Calculated properties

[r2SCAN] MoPt2 (Cmcm): Drude plasma frequency = 4.18 eV, r.m.s. Fermi speed = 4.71 ×10⁵ m/s, product of electrical resistivity ρ and carrier mean free path λ = 14.5 ×10⁻¹⁶ Ω m², smallest intraband plasma frequency = 2.93 eV, maximum Drude plasma frequency = 5.66 eV, ρ × λ (best axis) = 8.56 ×10⁻¹⁶ Ω m²
[r²SCAN+U] tetratitanium heptoxide (Ti4O7) (C2/m): formation energy from the elements = -3.20 eV per atom [experiment: Ti4O7 (P-1): formation enthalpy -3389.6 kJ/mol (298 K)]
[r2SCAN] Ga10 Pd1 Sr2 (I4/mmm): worst-axis resistivity scaling figure of merit ρ0 × λ = 41.6 ×10⁻¹⁶ Ω m²
[r²SCAN+U] Cl2 F1 In1 V1 (P4/mmm): shortest V–F distance = 2.04 Å, shortest V–Cl distance = 2.54 Å, shortest In–Cl distance = 3.26 Å